DFT results

Task: estimate the HSE06 on r2SCAN geometries result for a Zn atom (bonded to 4 O; to 5 O without the defect; 2.11 Å from the defect) at interstitial H (charge -1; as a hydroxyl; nearest metals Zn at 2.1 Å, Zn at 2.3 Å, Ga at 2.3 Å, In at 2.7 Å and In at 3.0 Å) in amorphous 2:1:1 indium-gallium-zinc oxide (remark: such values missed their lab check; a learned potential made the glass; it may ionize in a larger cell; metals trap two of the electrons, and in HSE06 such forms are almost never as stable as charge +1).
Answer: quadrupole coupling C_Q of ⁶⁷Zn 22.4 MHz